{"compound": "Mg2ZnO3", "space_group": "No. 139", "system": "+2.25% biaxial strain in the (001) plane", "method": "PBEsol on HSE06 bands + SOC", "orientation-averaged electron mobility at 300 K [cm² V⁻¹ s⁻¹]": 213.3, "average in-plane electron mobility at 300 K (strain plane) [cm² V⁻¹ s⁻¹]": 214.4, "μ_n (300 K, normal to strain plane) [cm² V⁻¹ s⁻¹]": 211.1}